Simulation summary

Calculations on the neutral complex [NbO(C₂H₃O₂)(C₂H₄O₂)(OH)₂(H₂O)] in water (distorted octahedral, singlet, ligand bound by 2 carboxyl O, protonated at carboxyl O; ligand, in any protonation state: acetate) with ωB97M-V/SMD//B3LYP-D4 with no outer waters yield a Wiberg bond order, Nb–carboxyl O (minimum) of 0.21, a highest Nb–O(carboxyl) Wiberg bond order of 0.46, a Nb–oxo Wiberg bond index of 1.88, a lowest Nb–OH WBI of 0.84, a Nb–OH Wiberg bond order (highest value) of 0.87 and a Nb–OH2 Wiberg bond index of 0.29.